DFT results

With PET-OMat-S (machine-learned potential), we obtain for bismuth selenochloride(001) surface (space group Pnma) (7.5 Å thick) a surface energy σ of 0.07 J/m².

Calculations on the (11-20) surface plane of gallium aluminum antimonide (Ga2Al3Sb5) (space group Cm) (8.7 Å thick) with r²SCAN yield a surface energy σ of 0.61 J/m².

With AM05, we obtain for zinc-blende indium phosphide(110) surface (space group F-43m) (22.8 Å thick) (remark: doubtful: it includes the strain energy of another functional's geometry) a surface energy σ of 0.61 J/m². In experiments on it, the surface energy is 0.86 J/m² ((110) face, fracture surface energy).

Calculations on diniobium carbide(10-10) surface (space group P-3m1) (10.9 Å thick) with GGA-PBE yield a surface energy σ of 3.03 J/m².

With DFT-LDA, we obtain for the (10-10) surface of ZrN (space group P63/mmc) (8.2 Å film) (remark: doubtful: it includes the strain energy of another functional's geometry) a surface energy σ of 2.01 J/m².

With PBE+D3(BJ), we obtain for copper indium sulfide(11-20) surface (space group P3m1) (3.9 Å thick) (remark: doubtful: it includes the strain energy of another functional's geometry) a surface energy σ of 0.48 J/m².

Calculations on the (010) surface plane of lithium aluminum gallium oxide (Li3Al2GaO6) (space group C2/m) (4.3 Å thick) with vdW-DF-C09 (remark: doubtful: it includes the strain energy of another functional's geometry) yield a surface energy σ of 2.67 J/m².

With GGA-PBE, we obtain for rock-salt magnesium oxide(110) surface (9.0 Å thick) a surface energy σ of 2.13 J/m². When MgO (Fm-3m) is measured, the surface energy is 1.2 J/m² (single crystal, solid-vapour).

Calculations on the (010) surface plane of VW3 intermetallic (space group Cmmm) (11.1 Å thick) with WC (remark: doubtful: it includes the strain energy of another functional's geometry) yield a surface energy σ of 3.43 J/m².

With DFT-LDA, we obtain for the (10-10) surface plane of AgPd2AuSn2 intermetallic (space group P-3m1) (8.0 Å thick) (remark: doubtful: it includes the strain energy of another functional's geometry) a surface energy σ of 1.17 J/m².

Calculations on Pb2TeS(110) surface (space group P4/mmm) (12.6 Å thick) with GGA-PBEsol yield a surface energy σ of 0.13 J/m².

Calculations on the (100) surface plane of hafnium nitride (Hf4N3) (space group I4/mmm) (4.5 Å thick) with GGA-PBEsol yield a surface energy σ of 1.77 J/m².

Calculations on Al3Ga3As4Sb2(010) surface (space group Cm) (6.3 Å thick) with r²SCAN yield a surface energy σ of 0.80 J/m².

With r2SCAN+SOC, we obtain for the (110) surface of LaB5C (space group P4mm) (5.9 Å film) (remark: doubtful: it includes the strain energy of another functional's geometry) a surface energy σ of 2.03 J/m².

Calculations on the (001) surface plane of hafnium tantalum silicide (HfTa2Si6) (space group C222) (13.3 Å thick) with PET-OMAD-S (machine-learned potential) yield a surface energy σ of 2.28 J/m².

Calculations on the (10-10) surface plane of scandium ruthenium germanide (ScRuGe) (space group P-62m) (11.9 Å thick) with DFT-LDA yield a surface energy σ of 2.33 J/m².

Calculations on wurtzite mercury telluride(10-10) surface (space group P63mc) (8.0 Å thick) with r2SCAN+D4 (remark: doubtful: it includes the strain energy of another functional's geometry) yield a surface energy σ of 0.19 J/m².

With GGA-PBE, we obtain for disilicon dinitride oxide(010) surface (space group Cmc21) (8.2 Å thick) (remark: doubtful: it includes the strain energy of another functional's geometry) a surface energy σ of 2.02 J/m².

With GGA-PBEsol, we obtain for manganese aluminum boride MAB phase(100) surface (space group Cmmm) (5.7 Å thick) a surface energy σ of 3.51 J/m².

Calculations on the (0001) surface of Fe2O3 (space group R-3c) (8.9 Å film) with DFT-LDA (remark: doubtful: it includes the strain energy of another functional's geometry) yield a surface energy σ of 2.13 J/m². In the lab, Fe2O3 (R-3c) shows a mean surface energy of 1.35 J/m² (300 K).

With SevenNet-0 (machine-learned potential), we obtain for the (110) surface plane of Ni2AuSn intermetallic (space group Fm-3m) (8.6 Å thick) a surface energy σ of 0.86 J/m².

With SevenNet-0 (machine-learned potential), we obtain for iron(III) niobate(010) surface (space group Cmmm) (13.4 Å thick) (remark: not the ground state) a surface energy σ of 0.32 J/m².

Calculations on the (001) surface plane of cerium platinum silicide (CePtSi2) (space group Cmcm) (4.2 Å thick) with MACE-MPA-0 (machine-learned potential) yield a surface energy σ of 1.12 J/m².

Calculations on the (100) surface plane of AgAuSn intermetallic (space group I4mm) (9.2 Å thick) with PET-OMat-S (machine-learned potential) yield a surface energy σ of 0.60 J/m².

With GGA-PBE, we obtain for the (11-20) surface plane of titanium molybdenum carbide (TiMoC) (space group P3m1) (7.5 Å thick) (remark: doubtful: it includes the strain energy of another functional's geometry) a surface energy σ of 3.00 J/m².

Calculations on the (10-11) surface plane of AuAg2 intermetallic (space group P-3m1) (9.6 Å thick) with GGA-PBE yield a surface energy σ of 0.74 J/m².

Calculations on the (100) surface plane of rubidium gold iodide (RbAuI3) (space group C2/m) (11.7 Å thick) with MACE-MPA-0 (machine-learned potential) yield a surface energy σ of 0.09 J/m².

Calculations on the (001) surface of scheelite-type NaO4I (space group I41/a) (8.8 Å film) with GGA-PBEsol yield a surface energy σ of 0.20 J/m².

Calculations on the (010) surface plane of TiWAl6 intermetallic (space group C2/m) (5.7 Å thick) with MACE-MPA-0 (machine-learned potential) yield a surface energy σ of 1.84 J/m².

With GGA-PBE, we obtain for D022 vanadium trialuminide(100) surface (space group I4/mmm) (3.8 Å thick) a surface energy σ of 1.86 J/m².

Calculations on zinc tungstate(001) surface (space group P2/c) (10.0 Å thick) with PET-OMAD-S (machine-learned potential) yield a surface energy σ of 1.03 J/m².

Calculations on TaSiC2(10-10) surface (space group P63mc) (13.9 Å thick) with GGA-PBEsol yield a surface energy σ of 1.72 J/m².